PBEsol gives LuAu2In in Fm-3m a density of states within about 0.2 eV of the Fermi level of 0.403 states/eV per atom, a mean Fermi velocity of 8.911 10⁵ m/s, a Drude plasma energy (mean over directions) of 6.698 eV and a resistivity times mean free path, ρλ (mean over directions) of 10.86 10⁻¹⁶ Ω m².

PBEsol gives Pt6Ge2S in P-62m a density of states within about 0.2 eV of the Fermi level of 0.301 states/eV per atom, a shear modulus (Hill average) of 30.25 GPa, a Young's modulus (Hill average) of 85.60 GPa, an elastic constant C11 of 229.2 GPa, an elastic constant C12 of 200.8 GPa and an elastic constant C13 of 138.1 GPa.

PBEsol predicts that Zn4Ag3 in I4/mmm has a density of states within about 0.2 eV of the Fermi level of 0.255 states/eV per atom.

PBEsol predicts that Ag2CdGeS2Te2 in Fmm2, no. 42 has a density of states within about 0.2 eV of the Fermi level of 0.074 states/eV per atom.

rev-vdW-DF2 gives V2W in I4/mmm, no. 139 a density of states within about 0.2 eV of the Fermi level of 1.175 states/eV per atom and a mean Fermi velocity of 4.262 10⁵ m/s.

PBEsol gives TiPd7 in Fm-3m, no. 225 a density of states within about 0.2 eV of the Fermi level of 1.108 states/eV per atom, a shear modulus (Hill average) of 73.38 GPa, a Young's modulus (Hill average) of 196.6 GPa, an elastic constant C11 of 260.5 GPa, an elastic constant C12 of 176.7 GPa and an elastic constant C44 of 106.8 GPa.

BLYP predicts that Mg2CuAl in Amm2, no. 38 has a density of states within about 0.2 eV of the Fermi level of 0.326 states/eV per atom and a mean Fermi velocity of 8.909 10⁵ m/s.

MS-PBEl gives Sn2Ge3C in Imm2, no. 44 a density of states within about 0.2 eV of the Fermi level of 0.115 states/eV per atom.